DFT results

| Crystal | Space group | Case | Functional | D(E) averaged from about 0.4 eV below to about 0.4 eV above EF [states/eV per atom] |
|---|---|---|---|---|
| W3Ta | R-3m | on the lattice of W3Fe | vdW-DF | 0.374 |
| Ga2Al2Sb3P7 | Imm2 | - | hybrid DFT (HSE06) | 0.163 |
| Ni4LaGe | No. 65 | - | DFT (PBEsol) | 0.649 |
| Ta3Ga4 | Immm | - | HSE12 | 0.307 |